Simulation summary

Task: estimate the GFN1-xTB (tight binding) result for a neutral vacancy (Vac$_{Ge}$) in simple cubic Ge (32-site supercell, all Δμ = 0 relative to the elemental phases).
Answer: formation enthalpy 0.0 eV
In experiments on Ge (Fd-3m), the vacancy formation energy is 192.9 kJ/mol.

Task: estimate the DFT-PBE result for Heusler LuCu2In (Fm-3m).
Answer: formation energy -0.3 eV/atom

Q: What does DFT-PBEsol give for phosphorus replacing chlorine (P$_{Cl}$) (site 2 of 5) in monoclinic Sc$_7$Cl$_{10}$ (C2/m) (substitution level 1/20)?
A: The lattice parameter a is 19.41 angstrom, the b is 3.503 angstrom, the c lattice constant is 12.06 angstrom, the average nearest-neighbor distance at the 3-coordinate dopant site is 2.449 angstrom and the volumetric strain based on volume per atom is 2.438 %.

Task: estimate the DFT (LDA) result for the Pt2Mo-type VNi$_2$ (010) surface (Immm) (5.3 Å thin film).
Answer: work function Φ 4.4 eV